Simulation summary

Q: What does HSE06 hybrid DFT give for N on O's site next to Sr on La's site in rhombohedral LaAlO3 in R-3c (remark: N_O–Sr_La(+5) may not be converged)?
A: The metastable transition level above valence band (+5/+4) is 0.55 eV and the metastable transition level below conduction band (+5/+4) is 4.91 eV.